r2SCAN predicts that monoclinic RbHB₂P₂O₉ (P2₁/c) (at 300 K) has a grain-interior phonon thermal conductivity parallel to a at 100 nm grain size of 1.8 W m-1 K-1 and a single-grain lattice thermal conductivity κ_l (c axis, 100 nm grain) of 1.4 W m-1 K-1.

HSE06 predicts that cubic V₂FeO₄ (Fd-3m) has a net spin moment of 0.0 μB per atom. Experimentally, it has a saturation moment per atom of 0.151 μB (spinel, 4 K).

r2SCAN predicts that trigonal IrPtSrO₆ (P312) has a magnitude of e²qQ/h at the Ir site of 235 MHz and a highest pure quadrupole resonance frequency of iridium of 118 MHz.

r2SCAN+SOC predicts that tetragonal SnMn₄Ti₅ (P4/mmm) has a magnetic anisotropy energy density of -0.062 MJ/m³ and a magnetic anisotropy energy (MAE) of -0.015 meV per magnetic atom.

r2SCAN+SOC predicts that hexagonal ZnCaGe (P6₃/mmc) (remark: The undoped crystal's own electrons and holes change the coefficient by 10 μV/K or more up to 10²⁰ per cm³ at 300 K, up to 10²⁰ at 600 K and up to 10²⁰ at 900 K, and the second set's often at heavier doping and lower temperature too. Those values, of which some even have their sign reversed, hang on the overlap, and on giving electrons and holes the same relaxation time. r2SCAN can close a real gap. HSE06 gives these bands no gap) has an undoped electrical conductivity over relaxation time along the c axis at 300 K of 18 ×10¹⁸ per Ω m s.

r2SCAN gives rhombohedral Zn₂NiBa₂ (R-3m) a ρλ along the worst axis of 121 ×10⁻¹⁶ Ω m².

r2SCAN gives CaGa2As2O7 (R32) a one-dimensional r.m.s. amplitude of vibration of calcium atoms at 0 K of 0.051 Å, a one-dimensional r.m.s. amplitude of vibration of gallium atoms at 0 K of 0.040 Å, a one-dimensional r.m.s. amplitude of vibration of arsenic atoms at 0 K of 0.041 Å and a one-dimensional r.m.s. amplitude of vibration of oxygen atoms at 0 K of 0.066 Å.

r2SCAN gives orthorhombic HgPdNa (Imma) an electric field gradient V_zz at Hg of -39.6 ×10²¹ V/m², an EFG asymmetry parameter η at the Hg site of 0.55, a magnitude of e²qQ/h at the Hg site of 371 MHz and a highest pure quadrupole resonance frequency of mercury of 195 MHz.